Computed values

At the PBEsol level, BaPb<sub>4</sub>STe<sub>4</sub> [#71] shows a hole mass (harmonic mean over directions) of 0.233 m_e and an energy of mixing from BaPb4Te5 and BaPb4S5 in the Immm structure of 9.631 meV/atom.
At the r2SCAN level, GdScO3 [P21/m] (remark: doubtful) shows a hole mass (harmonic mean over directions) of 2.841 m_e.
According to vdW-DF2, BeHgZn2S4 [R3m] has a hole mass (harmonic mean over directions) of 0.461 m_e.
According to GLLB-SC, Ga<sub>2</sub>SiTe [#122] has a hole mass (harmonic mean over directions) of 0.176 m_e.
According to mBEEF, As<sub>4</sub>Ga<sub>4</sub>SZn [#160] has a hole mass (harmonic mean over directions) of 0.158 m_e.
According to PBEsol, CsRbInBr5 [Pmmm] (remark: doubtful) has a hole mass (harmonic mean over directions) of 1.081 m_e.
At the r2SCAN level, BeHg<sub>2</sub>S<sub>3</sub> [#36] shows a hole mass (harmonic mean over directions) of 0.354 m_e, a shear modulus (Hill average) of 25.72 GPa, a Young's modulus (Hill average) of 68.72 GPa, a Poisson's ratio (Hill average) of 0.336, a longitudinal speed of sound in a polycrystal of 3.983 km/s and a transverse speed of sound in a polycrystal of 1.980 km/s.
According to LDA, AgAuK<sub>2</sub>O<sub>4</sub> [#38] (remark: doubtful) has a hole mass (harmonic mean over directions) of 2.380 m_e.
According to PBEsol, Rb3KCl8 [P1] (remark: doubtful) has a hole mass (harmonic mean over directions) of 1.022 m_e.
At the rVV10 level, YHSe2 [P21/m] shows a hole mass (harmonic mean over directions) of 0.531 m_e, a shear modulus (Hill average) of 15.20 GPa, a Young's modulus (Hill average) of 38.43 GPa and a Poisson's ratio (Hill average) of 0.264.
According to SOGGA, BK<sub>2</sub>LiP<sub>2</sub> [#12] has a hole mass (harmonic mean over directions) of 0.765 m_e.
According to HISS, BaOsF6 [R-3] (remark: doubtful) has a hole mass (harmonic mean over directions) of 7.584 m_e.
At the r2SCAN level, Mg<sub>4</sub>SeTe<sub>3</sub> [#38] shows a hole mass (harmonic mean over directions) of 0.504 m_e, a shear modulus (Hill average) of 14.73 GPa, a Young's modulus (Hill average) of 39.39 GPa, a Poisson's ratio (Hill average) of 0.337, a longitudinal speed of sound in a polycrystal of 4.046 km/s and a transverse speed of sound in a polycrystal of 2.006 km/s.
According to MS0, a two-dimensional crystal of InO<sub>3</sub>Sb [#148] (2 layers) has a hole mass (harmonic mean over directions) of 2.011 m_e.
At the HSE06 level, Cs2ThIBr5 [I4mm, tetragonal] shows a hole mass (harmonic mean over directions) of 1.251 m_e and an energy of mixing from Cs2ThI6 and Cs2ThBr6 in the Fm-3m structure of 1.974 meV/atom.
At the r2SCAN level, Fe<sub>4</sub>S<sub>4</sub>Se<sub>3</sub>Te [#8] shows a hole mass (harmonic mean over directions) of 0.661 m_e and an energy of mixing from FeSeS and FeTeS in the P2/m structure of 16.46 meV/atom.